hexagonal Mn3Ti2Ge in P6_3/mmc, no. 194 by r²SCAN (remark: the magnetic order is undecided) → largest atomic moment 2.62 μB, magnetisation 0.14 T, size of the spin polarisation at Fermi level 29 %
tetragonal Mn2ThGe2 in I4/mmm, no. 139 by r²SCAN → largest atomic moment 3.61 μB, magnetisation 0.00 T, size of the spin polarisation at Fermi level 0.00 %, lead of parallel spins over the best other order -134 meV per magnetic atom; vs experiment: Mn2ThGe2 (phase not stated): ordered moment = 1.8 μB (for Mn, 80 K, approximate, common to the compound series, neutron diffraction)
TlPdF6 in C2/c by r2SCAN+rVV10 → largest atomic moment 0.60 μB, magnetisation 0.00 T
orthorhombic AlFe6B2 in Immm, no. 71 by r²SCAN → largest atomic moment 2.60 μB, magnetisation 1.78 T, size of the spin polarisation at Fermi level 40 %, lead of parallel spins over the best other order 110 meV per magnetic atom
Ni37O40 in I4/mmm by r2SCAN+U → largest atomic moment 1.66 μB, magnetisation 0.00 T, lead of parallel spins over the best other order -104 meV per magnetic atom
monoclinic Tl2Tc3S2 in C2/m, no. 12 by r2SCAN+rVV10 (remark: the magnetic order is undecided) → largest atomic moment 0.77 μB, magnetisation 0.17 T, size of the spin polarisation at Fermi level 22 %
orthorhombic MnYO3 by r²SCAN → largest atomic moment 3.23 μB, magnetisation 0.00 T, lead of parallel spins over the best other order -6 meV per magnetic atom; vs experiment: ordered moment = 3.1 μB (orthorhombic, for Mn, helical magnetic structure, neutron diffraction); MnYO3 (hexagonal, P63cm): saturation moment per atom = 0.04 μB (in a saturating field, average per Mn over oxygen-deficient strained film on Al2O3 with coexisting ferromagnetic and antiferromagnetic regions, SQUID magnetometry)
barite-type MnBaO4 by r²SCAN (remark: the magnetic order is undecided) → largest atomic moment 0.80 μB, lead of parallel spins over the best other order 1 meV per magnetic atom
modified pyrochlore CrNiRbF6 in Imma, no. 74 by r2SCAN+U (remark: the magnetic order is undecided) → largest atomic moment 2.38 μB, magnetisation 0.09 T, lead of parallel spins over the best other order -7 meV per magnetic atom
tetragonal In3AgZr4 in I4/mmm, no. 139 by r²SCAN (remark: the magnetic order is undecided) → largest atomic moment 0.04 μB, magnetisation 0.02 T, size of the spin polarisation at Fermi level 7 %, lead of parallel spins over the best other order 0.0 meV per magnetic atom
orthorhombic MnCd2Te3 in Imm2, no. 44 by r²SCAN → largest atomic moment 4.38 μB, magnetisation 0.00 T, lead of parallel spins over the best other order -27 meV per magnetic atom
MnSbSe2Cl in C2/m by r²SCAN → largest atomic moment 4.43 μB, magnetisation 0.00 T, lead of parallel spins over the best other order -18 meV per magnetic atom
monoclinic Cr5S8 in C2/m, no. 12 by r2SCAN+rVV10 (remark: the magnetic order is undecided) → largest atomic moment 2.59 μB, magnetisation 0.42 T, size of the spin polarisation at Fermi level 97 %, lead of parallel spins over the best other order -8 meV per magnetic atom
tetragonal In3MgSc4 in I4/mmm, no. 139 by r²SCAN → largest atomic moment 0.34 μB, magnetisation 0.00 T, size of the spin polarisation at Fermi level 0.00 %
hexagonal V5Ge3B in P6_3/mcm, no. 193 by r²SCAN → largest atomic moment 0.69 μB, magnetisation 0.00 T, size of the spin polarisation at Fermi level 0.00 %, lead of parallel spins over the best other order -4 meV per magnetic atom
rock-salt MnTe in Fm-3m by r2SCAN+rVV10 → largest atomic moment 4.39 μB, magnetisation 0.00 T, lead of parallel spins over the best other order -84 meV per magnetic atom; vs experiment: MnTe (NiAs type, P63/mmc): ordered moment = 5 μB (for Mn)
tetragonal Bi3Rh2Ca3 in P4/mmm, no. 123 by r2SCAN+rVV10 (remark: the magnetic order is undecided) → largest atomic moment 0.38 μB, magnetisation 0.05 T, size of the spin polarisation at Fermi level 49 %, lead of parallel spins over the best other order 0.0 meV per magnetic atom
rhombohedral Sc8C4N in R-3m, no. 166 by r²SCAN → largest atomic moment 0.05 μB, magnetisation 0.06 T, size of the spin polarisation at Fermi level 52 %
orthorhombic Pt13Fe3 in Amm2, no. 38 by r²SCAN → largest atomic moment 3.49 μB, magnetisation 0.74 T, size of the spin polarisation at Fermi level 31 %, lead of parallel spins over the best other order 21 meV per magnetic atom
monoclinic Pd7Mn3 in C2/m, no. 12 by r2SCAN+rVV10 → largest atomic moment 4.17 μB, magnetisation 0.00 T, size of the spin polarisation at Fermi level 0.00 %, lead of parallel spins over the best other order -51 meV per magnetic atom
tetragonal CoCuSr2N2 in P4_2/mnm, no. 136 by r²SCAN → largest atomic moment 1.50 μB, magnetisation 0.00 T, size of the spin polarisation at Fermi level 0.00 %, lead of parallel spins over the best other order -18 meV per magnetic atom
rhombohedral ReSc6O12 in R-3, no. 148 by r²SCAN (remark: the magnetic order is undecided) → largest atomic moment 0.44 μB, magnetisation 0.00 T, lead of parallel spins over the best other order 0.0 meV per magnetic atom
B2 MnNi in Pm-3m by r²SCAN → largest atomic moment 3.78 μB, magnetisation 2.25 T, size of the spin polarisation at Fermi level 39 %, lead of parallel spins over the best other order 139 meV per magnetic atom
tetragonal ReCr8 in I4/mmm, no. 139 by r²SCAN → largest atomic moment 2.35 μB, magnetisation 0.00 T, size of the spin polarisation at Fermi level 0.00 %, lead of parallel spins over the best other order -213 meV per magnetic atom